DFT results

We ran SevenNet-0 (machine-learned potential) on MgInBr₂Cl (P4/mmm, no. 123) and found that its average volume per atom is 29 Å³/atom.
We ran r2SCAN+SOC on In₂AlNAs₂ (P3m1, no. 156) and found that its density of states within about 0.2 eV of the Fermi energy is 0.092 states/eV per atom.
We ran r2SCAN+D3(BJ) on TaWS₂Se₂ (P3m1, no. 156) (+1% biaxial strain in the (0001) plane) and found that its lattice strain perpendicular to the (0001) planes is -0.328 %.
We ran rVV10 on SrCdAsI (R-3m) (-2% biaxial strain in the (0001) plane) (remark: without LO-TO splitting) and found that its highest Γ-point phonon frequency is 176 cm^-1.
When W2HfSi2C5 (P3m1) is calculated with PET-MAD-S 1.6 (machine-learned potential), the incompressibility is 205 GPa.
We ran PBEsol on Sn7Ge (Cm) and found that its formation enthalpy is 0.0 eV per atom.
When Zn₂Hg₂Se₂STe (Pm, no. 6) is calculated with HSE06, the average volume per atom is 27 Å³/atom.
When RbClF2 (R-3m) (on the lattice of CsClF2) is calculated with PBEsol, the theoretical direct band gap is 3.507 eV.
We ran r2SCAN on Zr₂NbN₃ (P-3m1, no. 164) and found that its formation enthalpy is -1.7 eV per atom.
When Zr₂Ir₃Cd₂ (R-3m, no. 166) is calculated with HSE06, the incompressibility is 147 GPa.
We ran EAM (force field) on Ta₃WMo₂ (P4/mmm, no. 123) and found that its Hill-averaged shear modulus GH is 91.95 GPa, its E_VRH is 242.8 GPa, its elastic stiffness constant C11 is 324.6 GPa, its elastic stiffness constant C12 is 174.8 GPa, its elastic stiffness constant C13 is 175.4 GPa and its elastic stiffness constant C33 is 325.6 GPa.
When Pt₃SiGe₄ (R3m, no. 160) is calculated with PBEsol (remark: without LO-TO splitting), the highest Γ-point phonon frequency is 337 cm^-1.